PET-OMAD, anharmonic (SCPH), static frequency at 300 K, on a structure that the potential relaxed and DFT didn't gives O35STa12Y4 (Cm, monoclinic) (temperature: 300) a static-limit frequency of the softest q = 0 optical phonon at 300 K from SCPH with a machine-learned force field of 49 cm⁻¹.